Pt$_{3}$MgBa$_{2}$Sb$_{4}$ in P$\bar{4}$m2, tetragonal | r2SCAN+rVV10 | Sb 5p orbital occupancy per atom: 3.9 | Sb 5p-band center vs. E$_{F}$ (occupied states): -3.39 eV
Ga$_{6}$Y$_{2}$La in P6/mmm, hexagonal | r²SCAN | Ga 4s orbital occupancy per atom: 1.0 | Ga 4s-band center vs. E$_{F}$ (occupied states): -7.07 eV | Ga 4p orbital occupancy per atom: 2.3 | Ga 4p-band center vs. E$_{F}$ (occupied states): -2.73 eV